Within r²SCAN+rVV10, the reaction B-C + CH3OH → B-OCH3 + H-C of one molecule with one B-C bond in a-SiBCN containing 8 at.% H (Si28B24N54C8H10 cell) (at one 1.65 Å bond picked for a low transition state, with the attacked B bonded to 2 N and 1 C, and the leaving C to 3 B and 1 Si at angles of 103°, 113° and 117° to the bond, in the product) (remark: the glass is a bond-switching model) is found to have a Bader charge on B at the site of attack of 2.31 e, a partial charge (Bader) on the leaving C of -2.05 e, a QTAIM charge of the molecule's O atom of -1.38 e and a net atomic charge of the transferred H from Bader analysis of -0.02 e. The reaction B-N + HBr → B-Br + H-N of one molecule with one B-N bond in a-BN (sp²) (product state at one 1.44 Å bond chosen for a low-energy transition state, attacked B bonded to 3 N, leaving N bonded to 3 B at 106° and 112° to that bond) was studied in r²SCAN+rVV10 (remark: the glass is a bond-switching model; the molecule falls apart with no barrier; the attacked bond doesn't fully break), where its Bader charge on B at the site of attack equals 2.10 e, its partial charge (Bader) on the leaving N equals -1.94 e, its QTAIM charge of the molecule's Br atom equals -0.61 e and its net atomic charge of the transferred H from Bader analysis equals 0.45 e.